DFT results

| crystal | space group | theory | result |
|---|---|---|---|
| BaAu₂SnS₄ | I222 | r2SCAN0 | computed lowest direct bandgap 3.016 eV |
| ordered Sc₀.₆In₀.₄N | R3̄m | DFT-r2SCAN | computed VBM–CBM gap 1.57 eV |
| ordered Mg₀.₅Zn₀.₅S₀.₂₅Te₀.₇₅ | Cm | DFT-r2SCAN | lowest zone-centre optic mode frequency (negative when imaginary) 44.52 cm-1; ε∞ (isotropic average) 5.938; long-wavelength index of refraction (isotropic average) 2.437 |
| Mg6S3OSe2 | P1 | HSE06+BSE | real part of the complex refractive index at 589 nm with excitonic effects 2.289 |